Crystal; Space group; Case; Method; Density of states within about 0.4 eV of the Fermi level [states/eV per atom]
Ti2TaSi6; C222, orthorhombic; Hf incorporated on the Ta sublattice (Hf(Ta)), on 1 of 4 sublattice sites; PBEsol; 0.340